Formula, Space group, System, Theory, Remark, Result, measured
cuprite-type argentous oxide, -, "(111) face, 11.1 Å film", LAK, -, ionization potential 5.3 eV, -
AlN (aluminium nitride), -, -, PBE, -, bulk modulus 193 GPa, bulk modulus = 220 GPa (wurtzite)
orthorhombic PtSi, Pnma, "(001) surface, 6.0 Å film", PBE, -, density of states within about 0.2 eV of the Fermi level 0.538 states/eV per atom, -
cristobalite-type germanium oxide, "P41212, no. 92", "O-site F (F_{O}), 1 in 16", PBEsol, -, substitution energy 0.9 eV, -
WMoO4, Cm, -, PBE+D3(BJ), -, volume 11 Å³ per atom, -
MoW3Si8, "P2/m, no. 10", "neutral interstitial C (C_{i}), 24-atom cell, from the pure elements", AM05, doubtful: it includes the strain energy of another functional's geometry, formation energy 4.5 eV, -
GeSi2N4, "P21/m, no. 11", "(010) face, 4.4 Å film", HSE06@PBE, -, theoretical band gap 1.9 eV, -
GeSi9, "Cm, no. 8", "Si-site In (In_{Si}) (site 3 of 9), 1 in 27", r²SCAN, -, lattice constant a 6.721 Å; lattice constant b 3.882 Å; lattice constant c 16.04 Å; mean distance from the doped site to its 4 nearest neighbours 2.552 Å; change in volume per atom 1.836 %, -
C40 VSi2, P6422, -, TPSS, -, density of states within about 0.4 eV of the Fermi level 0.456 states/eV per atom, -
HgCdSeTe, "R3m, no. 160", "(11-20) face, 6.8 Å film", PW91, -, ionization potential 5.2 eV, -
Pd4S, P-421c, "neutral Pd-on-S antisite, 40-atom cell", PBE, -, density of states within about 0.4 eV of the Fermi level 0.698 states/eV per atom, -
Ga2InP2Sb, "P3m1, no. 156", "(11-20) face, 4.1 Å film", PBEsol, -, surface energy 0.4 J/m², -